{"compound": "GdRh3C", "space_group": "Pm-3m", "method": "DFT-PBEsol", "density of states within about 0.4 eV of the Fermi level [states/eV per atom]": 0.303, "spin polarisation near the Fermi level [%]": -2.07, "largest spin moment on one atom [μB]": 6.795}
{"compound": "La2Ce2Au3Ga", "space_group": "Pmm2", "system": "1 + 1 superlattice", "method": "mBEEF", "density of states within about 0.4 eV of the Fermi level [states/eV per atom]": 1.193, "spin polarisation near the Fermi level [%]": 39.52, "largest spin moment on one atom [μB]": 1.107}
{"compound": "Zr2TeSe", "space_group": "Pmc21", "method": "hybrid DFT (HSE06)", "density of states within about 0.4 eV of the Fermi level [states/eV per atom]": 0.298}
{"compound": "CuAl2Ru2", "space_group": "P4/m", "system": "1 + 1 superlattice", "method": "DFT (r2SCAN)", "density of states within about 0.4 eV of the Fermi level [states/eV per atom]": 0.599}